Compound, Case, Method, Remark, Stable charge state at the Si VBM [e], Stable charge q with the Fermi energy at the bottom of the Si conduction band [e]
P on Si's site near the interface of SiO2 on Si(001) (model 3), distance from interface 1 into the Si: 0.3 Å, HSE06, one site in one model; shallow levels aren't counted, 1, 0.00
a Si vacancy with added H near the interface of Si4O5N2 on Si(001), 1.0 Å into the Si from interface 1, HISS, one site in one model; shallow levels aren't counted; the passivant doesn't stay bonded at the defect; the defect moves or rebonds away from this site, 1, -1